SiC(110) [F-43m] on top of trigonal SiO2(10-10)
functional: r2SCAN+rVV10
shortest distance across: 1.62 Å

P63mc PbI2(0001) [4H polytype] on Fd-3m Ge(110), fit 2
functional: r2SCAN+rVV10
work of separation: 0.210 J/m²
shortest distance across: 3.73 Å
interface dipole: -0.248 eV